Computed values

compound	space group	system	theory	theoretical band gap E_g [eV]
Cs2Hg3Ti2S8	P-1	-	HSE12s	2.9
Cs2SrZnBr6	Fm-3m	-	GW (G0W0@HSE06)	5.7
Sc2ZrN3	I4/mmm	-	hybrid DFT (HSE06)	0.0
yttrium sesquiselenide (Y₂Se₃)	P2₁/m	in the Bi₂Se₃ lattice	DFT (PBEsol)	1.5
MgCN2	R-3m	-3% uniaxial strain along [11-20], other dimensions held	DD-r2SCANH	6.3
half-Heusler ZrNiGe	-	+3% isotropic strain within the (001) plane	GW (G0W0@HSE06)	1.1
zinc metagermanate (ZnGeO₃)	Amm2	+3% [010] uniaxial strain	HSEsol	3.2
WPt₂S₂Se₄	P3m1	-	revTPSS	0.0